DFT results

formula & symmetry & theory & remark & ΔEf [eV atom⁻¹] \\
\hline
Sn2Mg3Sr3O & P1 & vdW-DF-cx & doubtful: it includes the strain energy of another functional's geometry & -0.9 \\
Ag2RuO2F4 & C2/m & SCAN+rVV10 & - & -1.3 \\